| formula | space group | case | observed | functional | remark | result |
|---|---|---|---|---|---|---|
| HfTiMo2Si4 | C2/m | (100) surface, 12.5 Å film | - | r2SCAN meta-GGA | - | work function φ 3.92 eV |
| orthorhombic LaScO3(100) surface | Pnma | 11.5 Å thin film | - | B3LYP | - | conduction band minimum below the vacuum level 1.53 eV |
| SnSi3(11-20) surface | R3m | 10.2-Å-thick slab passivated with hydrogen | - | HSEsol | - | conduction band minimum below the vacuum level 3.42 eV |
| SnGe3SSe3 | Pm | bismuth dopant on a germanium site (next to 1 S and 2 Se), 1/12 substitution | - | r2SCAN+rVV10 | - | unit-cell edge length a 4.592 angstrom; lattice parameter b 3.811 angstrom; length of lattice vector c 11.01 angstrom; average distance from the dopant site to its 3 nearest neighbors 2.780 angstrom; lattice volume change on a per-atom basis 0.842 % |
| cubic perovskite CsCdF3 | - | neutral fluorine vacancy, supercell size: 35 atoms | - | DFT (PBE) | - | average outward displacement of the defect's nearest neighbors 0.035 angstrom; maximum host-atom displacement 0.124 angstrom |
| omega-Zr(0001) surface | - | 14.5 Å thin film | Zr (α (hcp), P63/mmc): mean surface energy 1.9 J/m² | DFT-LDA | doubtful: it includes the strain energy of another functional's geometry | surface formation energy 2.21 J/m² |
| WCSe | Pmn21 | sheet, 2 layers | - | DFT-LDA | - | work function φ 4.56 eV |
| Cd2ZnTe3(100) surface | I-4m2 | 9.0 Å thin film | - | DFT (PBEsol) | - | ionization potential 5.21 eV |
| MgZnSnSiO6 | R3 | - | - | DFT (PBE) | - | reciprocal of the direction-averaged inverse hole effective mass 3.760 m_0; Voigt–Reuss–Hill shear modulus 60.75 GPa; polycrystalline Young's modulus (Hill) 152.2 GPa; elastic stiffness coefficient c11 287.4 GPa; elastic stiffness coefficient c12 101.2 GPa; elastic stiffness coefficient c13 17.38 GPa |
| In2GaAl3N6 | P31m | - | - | r2SCAN meta-GGA | - | V/N 12.2 Å³/atom |
| AlCu | P4/mmm | - | - | DFT-LDA | - | mean density of states in a window of roughly ±0.2 eV centred on E_F 0.324 states/eV per atom; ⟨v_F⟩ 9.756 10⁵ m/s |
| half-Heusler ScNiSb(110) surface | F-43m | 10.7 Å thin film | - | DFT (PBE) | doubtful: it includes the strain energy of another functional's geometry | surface formation energy 1.36 J/m² |
| Cs2AgInBr5Cl | I4mm | - | - | DFT (PBEsol) | - | maximum phonon frequency at Γ (simulation cell) 223.3 1/cm |
| Li2AgSb | Cmcm | - | - | SCAN | - | m_e* 0.28 m_0 |
| LiAg2Br3 | P2/m | nickel dopant on a silver site (site 2 of 3), 1/8 substitution | - | DFT (PBEsol) | doubtful: the moment doesn't fit the electron count, so bands are partly filled on this k-mesh | calculated largest energy gap near the Fermi level 0.220 eV; calculated occupied-unoccupied gap 0.000 eV |
| AlN | Fm-3m | - | AlN (wurtzite, P63mc): formation enthalpy -318.4 kJ/mol (300 K) | r2SCAN meta-GGA | doubtful: it includes the strain energy of another functional's geometry | E_f -1.53 eV/atom |